Formula & Symmetry & Case & Method & Remark & Result \\
\hline
permingeatite (Cu$_{3}$SbSe$_{4}$) & - & cell and coordinates from the r²SCAN meta-GGA & r2SCAN & - & mean Fermi velocity 3.56 ×10⁵ m/s \\
the gas-phase dissociative ionization e⁻ + AuMe(C2H4) → Au(C2H4)⁺ + CH3 + 2 e⁻ & - & - & ωB97M-V//ωB97X-D3(BJ) & not checked against measurements & thermochemical threshold energy at 0 K 9.94 eV \\
gas-phase reaction [V(nPr)4]2 → 2 V(nPr)4 & - & - & PBE0-D3(BJ) & not checked against measurements; a ground state's spin is unsure; the dimer is a loose pair & dissociation enthalpy at 298 K 26.6 kJ/mol; reaction entropy at 298 K and 1 bar 207 J/(mol K) \\
gas-phase ion-pair formation e⁻ + AlCl3(SMe2) → AlCl3⁻ + Me2S⁺ + e⁻ & - & - & B2GP-PLYP-D3(BJ)//ωB97X-D3(BJ) & not checked against measurements & thermochemical threshold energy at 0 K 8.51 eV \\
transition state of the gas-phase reaction Zr(N(CH3)2)4 + cyclo[OSiH2OSiH2] → Zr(OSiH2OSiH2N(CH3)2)(N(CH3)2)3 & - & singlet path, step 2 of 2; second reactant: a molecular model of a siloxane ring of two Si; surface modeled: silica & ωB97X-D3(BJ) & - & Si-N distance (bond that the reaction forms) 1.88 Å; Si-N Mayer bond order (bond that the reaction forms) 0.75 \\
Hf–O bond cleavage in Hf(OH)$_{3}$-OHf(OH)$_{3}$ (a cluster model of HfO$_{2}$) by HF in aqueous solution & - & microsolvated by 3 extra waters, 1 mol/L etchant, metal binds the entering ligand first & PBE0-D3(BJ)/SMD//B3LYP-D4 & this method missed its lab check; the change with temperature is unreliable; the metal has fewer neighbors than in many solids, so may react far more easily than its film; the metal may hold too few waters; ωB97M-V's barriers on metals are below measured ones; forms with a further bridge, which can be much lower, were left out & log10 of the Eyring rate per bond in s⁻¹ (80 °C, 1 mol/L of etchant) 5.3 \\
pristine Ru(0001) & - & reaction Hf(NMe2)4 → C8H23HfN4* + H* (by C-H scission; Hf(NMe2)4 = tetrakis(dimethylamido)hafnium) at a full inhibitor layer of butanethiol (bound by BuSH → C4H9S* + ½ H2; 5.7 per nm²), less one molecule per cell,, 1.57 nm² surface unit cell, gas-phase pressure of 10 Pa & transition-state theory on rev-vdW-DF2//r²SCAN+rVV10 & not checked against measurements; a product has no bond to the surface, and might desorb; an unconfirmed saddle; with estimated vibrations & log10 of the reverse rate constant in s⁻¹ (250 °C) 2.5 \\
Sr-doped wurtzite ZnO with Sr on 8.33% of cation sites & - & zero stress, one Zn$_{44}$Sr$_{4}$O$_{48}$ special quasirandom structure (SQS), single-domain & r²SCAN+rVV10 & not checked against measurements & piezoelectric constant e33 1.37 C/m²; piezoelectric constant e31 -0.65 C/m²; piezoelectric constant e15 -0.51 C/m²; piezoelectric constant e31,f of a clamped film -1.44 C/m² \\
atomic O adsorbed on β-Si3N4(0001) with 6.0 Si-H and 6.0 NH per nm² & - & at an adsorbate coverage of 0.67 per square nanometre & r²SCAN+rVV10 & at best metastable, as a reacted form is lower in r2SCAN+rVV10; a bond of the surface opens & net Bader charge on the adsorbate -1.08 e; vacuum level shift on adsorption -0.02 eV; magnitude of the adsorbate's Hirshfeld spin moment 0.00 μB \\
1L-In$_{2}$S$_{3}$ (α-In$_{2}$Se$_{3}$ type) & - & -1% in-plane biaxial strain, coherent polarization reversal, lattice parameters held fixed & r²SCAN+rVV10 & not checked against measurements; rough & barrier out of a deeper well on the path 72 meV per 5-atom cell \\
Li adatom on a freestanding 1T-phase SnS$_{2}$ monolayer & - & - & HSE06 & depends on the cell's size; not checked against measurements & formation energy when neutral (from bcc Li) -1.01 eV \\
low-cristobalite SiO$_{2}$(101) carrying 4.9 single silanol (≡Si–OH) sites per nm² & - & etch step (*O)3Si(OCH3) + HCl(g) → (*O)2SiCl(OCH3) + *OH (HCl breaking the Si-O back bond), simulation cell of 1.63 nm² & r²SCAN+rVV10 & - & Si-Cl distance at the transition state (a bond that the reaction forms) 2.39 Å; O-H distance at the transition state (a bond that the reaction forms) 0.98 Å; Cl-H distance at the transition state (a bond that the reaction breaks) 2.13 Å; Si-O distance at the transition state (a bond that the reaction breaks) 1.88 Å \\
AlFI* → AlI* + F* step on the Al-terminated γ-TiAl(110) slab & - & - & rev-vdW-DF2 & this method missed its lab check & activation barrier from the adsorbed reactant 0.54 eV \\
splitting of CH$_{2}$NH$_{2}$* into CH$_{2}$* and NH$_{2}$* on the NiSi$_{2}$(111) surface with silicon as the outermost layer & - & - & optB88-vdW//rev-vdW-DF2 & not checked against measurements & reaction energy (each species adsorbed separately) -0.29 eV \\
W & Im$\bar{3}$m, no. 229 & substitutional S (W site) at the 1/2⟨111⟩ dislocation of edge character, Burgers vector b = 1/2⟨111⟩, ξ = ⟨112⟩, glide on (110), linear defect density of 1 per 7.7 Å & PBEsol & - & distance from S to its nearest atom (in the bulk) 2.49 Å; Löwdin charge of S (in the bulk) 0.03 e \\
single W adatom on clean TiC(100) & - & unreacted with the surface & PBEsol & the same calculation in r2SCAN+rVV10 missed its lab check & binding energy against the free atom (positive if bound) 5.91 eV \\
•Si≡C3 center with F added close to the interface of SiO$_{2}$ with (1$\bar{1}$00)-oriented 4H-SiC & - & depth 0.3 Å in 4H-SiC, interface 1 & r2SCAN & one site in one model; the site was built around H, so may be tight; a lower structure may be missing; not checked against measurements & passivation reaction energy (negative if exothermic) exchanging atoms with F2 molecules (Fermi level at mid-gap of 4H-SiC) -5.71 eV; passivation reaction energy (negative if exothermic) from HF, releasing 1/2 H2 (Fermi level at mid-gap of 4H-SiC) -2.89 eV \\
attack by water, facilitated by aqueous H$_{2}$PO$_{4}$⁻, that cleaves the Si–N linkage of a Si(NHSiH$_{3}$)$_{3}$-NH$_{2}$ cluster representing silicon nitride & - & associative pathway, 3 additional explicit waters, etchant concentration 1 mol/L & ωB97M-V/C-PCM//B3LYP-D4 & this method missed its lab check; in ωB97M-V/SMD it lies below a neighboring minimum, so is no barrier from that side & Gibbs energy of the second transition state relative to the separated reactants (Si-N breaks, 25 °C) 5.0 kJ/mol \\
YCI & C2/m, no. 12 & r²SCAN geometry, b < a < c setting & LAK + Boltzmann transport with a constant mean free path & not checked against measurements; without dispersion, so weakly bound layers or chains may lie too far apart & transverse orbital magnetoresistance Δρ/ρ (averaged over three axes, with field times mean free path at 100 T nm) 1.7 %; transverse orbital magnetoresistance Δρ/ρ (averaged over three axes, with field times mean free path at 1000 T nm) 56 %; longitudinal orbital magnetoresistance Δρ/ρ (averaged over three axes, with field times mean free path at 100 T nm) 1.1 %; longitudinal orbital magnetoresistance Δρ/ρ (averaged over three axes, with field times mean free path at 1000 T nm) 25 % \\
germanium (100) surface, initially bare with p(2×2) buckled dimers, after adsorption of 0.8 × 10¹⁴ HF molecules/cm² & - & surface area of 1.28 nm² per cell & RPBE//r²SCAN+rVV10 & r2SCAN+rVV10 missed its lab check on level shifts & shift of the vacuum level from the unmodified surface (against the potential deep in the slab) 0.29 eV \\
an O vacancy in amorphous InGaZnO4 of low density (5.24 g/cm³) & - & mean over O sites bonded to 3 Ga & r2SCAN & a learned potential made the glass; not checked against measurements & energy relative to the average O site (charge +2) 0.71 eV \\
near-interfacial V_O in an amorphous La$_{2}$O$_{3}$/SiO$_{2}$ bilayer, both layers amorphous & - & 3.1 Å into the amorphous La2O3 from interface 1, total charge +1, reaction: H in the O vacancy → the vacancy + H on a nearby anion & r2SCAN & one path at one site in one model; a lower spin state wasn't relaxed; only H's modes are counted; not checked against measurements & zero-point correction to the forward barrier (with hydrogen) -0.022 eV; zero-point correction to the forward barrier (with deuterium) -0.016 eV; zero-point correction to the reverse barrier (with hydrogen) -0.132 eV; zero-point correction to the reverse barrier (with deuterium) -0.093 eV; zero-point correction to the reaction energy (with hydrogen) 0.110 eV; zero-point correction to the reaction energy (with deuterium) 0.078 eV \\
an adatom of O on free-standing monolayer SnS (puckered) & - & - & dielectric-dependent range-separated hybrid r²SCAN & one charge is never the lowest in HSE06 (negative U); an unsure charge correction; such values missed their lab check & transition level above valence band (-1/-2) 1.67 eV; transition level below conduction band (-1/-2) 1.42 eV; transition level relative to the vacuum level (-1/-2) -4.01 eV \\
LaSn & Cmcm, no. 63 & structure optimized with r2SCAN, axes chosen so that b > a > c & PBEsol & - & ballistic conductance per area (across the (111) plane) 0.386 ×10¹⁵ S/m² \\
Ge–Ge bond scission in GeH$_{2}$(GeH$_{3}$)-GeH$_{3}$ (Ge cluster model) by aqueous HF$_{2}$⁻ in the presence of NH$_{4}$⁺ & - & 3 additional explicit water molecules, 1 M preassociated etchant, direct pathway without adduct formation & LC-ωPBE-D3(BJ)/SMD//B3LYP-D4 & this method missed its lab check; no saddle was found, so a constrained structure stands in for it; in ωB97M-V/SMD it lies below a neighboring minimum, so is no barrier from that side & Gibbs energy of the first transition state relative to the separated reactants (Ge-F forms, Ge-Ge breaks and H transfer, 25 °C) 166.5 kJ/mol; Gibbs energy of the second transition state relative to the separated reactants (Ge-F forms, 25 °C) 165.1 kJ/mol \\
aqueous cleavage of the Si-Si bond of Si(OH)-Si under the dimer of a nine-atom cage cut from Si(100) and capped with H (a cluster model of silicon) by HF & - & associative pathway, 3 additional explicit waters, etchant concentration 1 mol/L & r²SCAN-D4/SMD//B3LYP-D4 & this method missed its lab check & Gibbs energy of the reactant complex relative to the separated reactants (25 °C) 14.5 kJ/mol; Gibbs energy of the first intermediate relative to the separated reactants (adduct, 25 °C) 49.0 kJ/mol; Gibbs energy of the second transition state relative to the separated reactants (Si-Si breaks, 25 °C) 74.2 kJ/mol; Gibbs energy of the second intermediate relative to the separated reactants (with the bond broken and a new group on the center, 25 °C) 62.7 kJ/mol; Gibbs energy of the third transition state relative to the separated reactants (2 H transfers, 25 °C) 55.2 kJ/mol; Gibbs energy of the product complex relative to the separated reactants (25 °C) -74.6 kJ/mol \\
CaPd5 & P6/mmm & (0001) top surface, current in that plane and perpendicular to [11-20], single crystal with fully diffuse surfaces & r²SCAN + a Boltzmann size-effect model & not checked against measurements; its bulk resistivity comes from a calculation that missed its lab check & thin-film resistivity at 295 K (5 nm thick) 27.2 μΩ cm; thin-film resistivity at 295 K (10 nm thick) 24.7 μΩ cm; thin-film resistivity at 295 K (20 nm thick) 23.3 μΩ cm \\
wurtzite AlN & P63mc & Ge on Al's site, net spin 0 μB at charge +1 and 1 μB at charge 0 & r²SCAN + one-dimensional multiphonon theory with HSE06 coupling & one charge is never the lowest (negative U); from an extrapolated curve; other routes probably dominate; near or past the s-wave limit, so it only shows fast capture; such values missed their lab check badly, and real capture can be far faster & direct multiphonon capture cross-section at 300 K (electron capture at charge +1) 1.2e-14 cm² \\
KCu$_{4}$Se$_{3}$ & P4/mmm, no. 123 & cell and coordinates from the r²SCAN meta-GGA & r²SCAN + Boltzmann transport with a constant relaxation time & this method missed its lab check on Hall coefficients for a constant mean free path; so anisotropic that a polycrystal's value can lie far from the mean & ordinary weak-field Hall coefficient at 295 K (negative if electron-like) (field along a) 11.3 ×10⁻¹⁰ m³/C; ordinary weak-field Hall coefficient at 295 K (negative if electron-like) (field along c) 2.63 ×10⁻¹⁰ m³/C; ordinary weak-field Hall coefficient at 295 K (negative if electron-like) (averaged over directions) 8.41 ×10⁻¹⁰ m³/C \\
LuSi & Cmcm, no. 63 & single Si self-diffusion hop by the vacancy mechanism, 2.47 Å hop along (0, 0.16, -0.5) in fractional coordinates & RPBE + a wind-force scattering model & the same calculation in r2SCAN missed its lab check; its sign is often wrong in transition metals & electron-wind coefficient K, the wind's effective charge times the resistivity (negative if pushed along the electron flow) (current along the jump) 52 μΩ cm \\
Pca2₁ HfO$_{2}$ with In on 3.12% and Ta on 3.12% of the cation sites & - & zero stress, one Hf$_{30}$InTaO$_{64}$ SQS supercell, coherent switching, oxygen moving across the cation planes, Pbcm pathway & PBEsol & not checked against measurements & switching barrier 165.4 meV per formula unit; energy of the reversed state relative to the start, with the dopants left in place -0.1 meV per formula unit; spontaneous polarization (half the charge switched along c) 68.0 μC/cm² \\
free-standing (101) slab of polar orthorhombic (Pca21) HfO$_{2}$ with 8 cation layers & - & P ∥ c, 1 NH$_{3}$(ads) per face, 36 Å² cell & r²SCAN on r²SCAN+rVV10 geometries & not checked against measurements; it may have no barrier to the lower form; sensitive to the arrangement of H; only metastable & vacuum level at the polarization's positive face minus that at its negative face -2.25 eV \\